Calculated properties

Q: What does harmonic transition-state theory on rev-vdW-DF2 give for the surface reaction SiFI2* → SiFI* + I* on the Si-terminated MnP-type RhSi(011) surface (axes b < a < c) (remark: this method missed its lab check on barriers; no saddle was found on the path)?
A: The log10 of the backward rate constant in s⁻¹ (300 °C, per site at unit coverages) is 8.5.

Q: What does harmonic transition-state theory on RPBE//rev-vdW-DF2 give for the dissociation of adsorbed CH4 into adsorbed CH3 and H on Ru(10-11)?
A: The log10 of the backward rate constant in s⁻¹ (300 °C, per site at unit coverages) is 5.0 and the log10 of the reaction probability per collision from the gas (300 °C) is -8.5.

Q: What does harmonic transition-state theory on optB88-vdW//rev-vdW-DF2 give for the dissociation of adsorbed WO2Br2 into adsorbed WO2Br and Br on W(110) (remark: the same calculation in rev-vdW-DF2 missed its lab check on barriers)?
A: The log10 of the backward rate constant in s⁻¹ (300 °C, per site at unit coverages) is 7.9 and the log10 of the reaction probability per collision from the gas (300 °C) is 0.0.

Q: What does harmonic transition-state theory on r2SCAN+rVV10//rev-vdW-DF2 give for the reaction CNH2* → NH2* + C* on Si-terminated NbSi2(10-12) (remark: the same calculation in rev-vdW-DF2 missed its lab check on barriers)?
A: The log10 of the backward rate constant in s⁻¹ (300 °C, per site at unit coverages) is -4.0.

Task: estimate the harmonic transition-state theory on RPBE//rev-vdW-DF2 result for CH3O* → CH3* + O* on the Si-terminated C54-TiSi2(111) surface (remark: a lower minimum than the products' lies just after the saddle).
Answer: log10 of the backward rate constant in s⁻¹ (300 °C, per site at unit coverages) -6.4

Task: estimate the harmonic transition-state theory on RPBE//rev-vdW-DF2 result for AlBr* dissociation to Al* and Br* on Al-terminated Al3Ta(110) (remark: the saddle is mainly another motion than the bond's breaking).
Answer: log10 of the backward rate constant in s⁻¹ (300 °C, per site at unit coverages) 9.0 and log10 of the reaction probability per collision from the gas (300 °C) 0.0

Task: estimate the harmonic transition-state theory on optB88-vdW//rev-vdW-DF2 result for the reaction H2* → 2 H* on Mo(110) precovered with 8.0 H per nm² (1.12 nm² cell) (remark: the same calculation in rev-vdW-DF2 missed its lab check on clean surfaces' barriers).
Answer: log10 of the backward rate constant in s⁻¹ (300 °C, per site at unit coverages) 5.2 and log10 of the reaction probability per collision from the gas (300 °C, if the layer doesn't block it) -0.2

Q: What does harmonic transition-state theory on optB88-vdW//rev-vdW-DF2 give for the surface reaction RhH(PF3)4_ads → RhH(PF3)3_ads + PF3_ads on Rh(111) with a P precoverage of 5.1 × 10¹⁴ atoms/cm² (1.57 nm² cell) (remark: the same calculation in rev-vdW-DF2 missed its lab check on clean surfaces' barriers; the surface itself rearranges)?
A: The log10 of the backward rate constant in s⁻¹ (300 °C, per site at unit coverages) is -7.3.

Q: What does harmonic transition-state theory on rev-vdW-DF2 give for the elementary step SiIN(C(CH3)(NCH3))(CH3)* → SiI* + Me-amd* over Si-terminated IrSi(011) in the b < a < c setting (Me-amd: N,N'-dimethylacetamidinate) (remark: this method missed its lab check on barriers; an adsorbate has partly split)?
A: The log10 of the backward rate constant in s⁻¹ (300 °C, per site at unit coverages) is 10.3.

Task: estimate the harmonic transition-state theory on r2SCAN+rVV10//rev-vdW-DF2 result for the reaction Ru(C2H4)Cl3* → RuCl3* + C2H4* on Al-terminated RuAl(100) (remark: the same calculation in rev-vdW-DF2 missed its lab check on barriers; a bond is so stretched that an adsorbate may be little more than its pieces).
Answer: log10 of the backward rate constant in s⁻¹ (300 °C, per site at unit coverages) 9.5

Q: What does harmonic transition-state theory on r2SCAN+rVV10//rev-vdW-DF2 give for Cl loss from adsorbed MoCl4 to give MoCl3* and Cl* on β-Mo2N(001) with Mo/N termination (remark: the same calculation in rev-vdW-DF2 missed its lab check on barriers; it probably has a faster way to split)?
A: The log10 of the backward rate constant in s⁻¹ (300 °C, per site at unit coverages) is 8.6 and the log10 of the reaction probability per collision from the gas (300 °C) is 0.0.

Q: What does harmonic transition-state theory on optB88-vdW//rev-vdW-DF2 give for SiHI2* → SiHI* + I* on the Si-terminated TaSi2(10-12) surface (remark: the same calculation in rev-vdW-DF2 missed its lab check on barriers; the surface itself rearranges; no saddle, as the path falls straight to the products)?
A: The log10 of the backward rate constant in s⁻¹ (300 °C, per site at unit coverages) is 5.0.

Q: What does harmonic transition-state theory on r2SCAN+rVV10//rev-vdW-DF2 give for the reaction B2* → 2 B* on Al-terminated Al3Ti(110) (remark: the same calculation in rev-vdW-DF2 missed its lab check on barriers; the surface itself rearranges; the saddle has no imaginary mode on a rigid slab; a lower path, on which other bonds change too, may exist)?
A: The log10 of the backward rate constant in s⁻¹ (300 °C, per site at unit coverages) is 10.3.

Q: What does harmonic transition-state theory on rev-vdW-DF2 give for the reaction CHC* → CH* + C* on Co/Si-terminated CoSi(100) (remark: this method missed its lab check on barriers; the surface itself rearranges)?
A: The log10 of the backward rate constant in s⁻¹ (300 °C, per site at unit coverages) is 5.4.

Task: estimate the harmonic transition-state theory on RPBE//rev-vdW-DF2 result for BH2OC(CH3)(CHC(CH3)(O))* → BHOC(CH3)(CHC(CH3)(O))* + H* on Co(0001).
Answer: log10 of the backward rate constant in s⁻¹ (300 °C, per site at unit coverages) 9.1 and log10 of the reaction probability per collision from the gas (300 °C) -11.9

Q: What does harmonic transition-state theory on optB88-vdW//rev-vdW-DF2 give for the reaction Si2H6* → SiH3SiH2* + H* on Si-terminated tetragonal MoSi2(112) precovered with 19.4 Mo per nm² (1.24 nm² cell) (remark: the same calculation in rev-vdW-DF2 missed its lab check on clean surfaces' barriers; an adsorbed state may be short-lived; a pose with a barely broken bond is lower; the surface itself rearranges; the layer rearranges into a lower form than its reference; only an estimate, as no saddle converged)?
A: The log10 of the backward rate constant in s⁻¹ (300 °C, per site at unit coverages) is 6.4.

Task: estimate the harmonic transition-state theory on optB88-vdW//rev-vdW-DF2 result for the splitting of surface-bound SiI3N(C(CH3)(NCH(CH3)2))(CH(CH3)2) into surface-bound SiI3 and N,N'-diisopropylacetamidinate fragments on the Si-terminated (111) face of NiSi2 (iPr-amd: N,N'-diisopropylacetamidinate) (remark: the same calculation in rev-vdW-DF2 missed its lab check on barriers).
Answer: log10 of the backward rate constant in s⁻¹ (300 °C, per site at unit coverages) -15.9 and log10 of the reaction probability per collision from the gas (300 °C) -15.2

Q: What does harmonic transition-state theory on rev-vdW-DF2 give for SiBrCl3* → SiBrCl2* + Cl* on the Si-terminated Mo3Si(110) surface (remark: this method missed its lab check on barriers; DFT didn't follow the whole path)?
A: The log10 of the backward rate constant in s⁻¹ (300 °C, per site at unit coverages) is -0.6 and the log10 of the reaction probability per collision from the gas (300 °C) is -1.5.

Q: What does harmonic transition-state theory on optB88-vdW//rev-vdW-DF2 give for the reaction Co(Me-amd)* → Co(CH3NC(CH3)NCH2)* + H* on Al/Co-terminated CoAl(110) (Me-amd: N,N'-dimethylacetamidinate) (remark: the same calculation in rev-vdW-DF2 missed its lab check on barriers; the program warned about an electronic state)?
A: The log10 of the backward rate constant in s⁻¹ (300 °C, per site at unit coverages) is 3.9.

Task: estimate the harmonic transition-state theory on RPBE//rev-vdW-DF2 result for the reaction (Cp)* → CHCHCHCHCH* on Ni/Si-terminated NiSi(010) (axes b < a < c) (remark: the surface itself rearranges; the barrier may be too low, as DFT didn't follow the whole path).
Answer: log10 of the backward rate constant in s⁻¹ (300 °C) 5.6

Q: What does harmonic transition-state theory on rev-vdW-DF2 give for the elementary step SiH3SiH* → SiH3* + SiH* on the Ru/Si-terminated (110) surface of RuSi in the CsCl structure type (remark: this method missed its lab check on barriers)?
A: The log10 of the backward rate constant in s⁻¹ (300 °C, per site at unit coverages) is 7.8.

Q: What does harmonic transition-state theory on RPBE//rev-vdW-DF2 give for the reaction C2* → 2 C* on Al/Sc-terminated Al3Sc(111) (remark: an adsorbed atom has sunk below the surface)?
A: The log10 of the backward rate constant in s⁻¹ (300 °C, per site at unit coverages) is -1.3.

Q: What does harmonic transition-state theory on RPBE//rev-vdW-DF2 give for the reaction Al(hfac)I2* → AlI2* + hfac* on Al-terminated θ-CuAl2(001) (hfac: hexafluoroacetylacetonate) (remark: the surface itself rearranges)?
A: The log10 of the backward rate constant in s⁻¹ (300 °C, per site at unit coverages) is 6.2.

Task: estimate the harmonic transition-state theory on r2SCAN+rVV10//rev-vdW-DF2 result for the surface reaction CCH2CH2CCCH2CHC_ads → CCH2CH2C_ads + CCH2CHC_ads on Ir(211) with an O precoverage of 3.7 × 10¹⁴ atoms/cm² (1.09 nm² cell) (remark: the same calculation in rev-vdW-DF2 missed its lab check on clean surfaces' barriers).
Answer: log10 of the backward rate constant in s⁻¹ (300 °C, per site at unit coverages) -0.2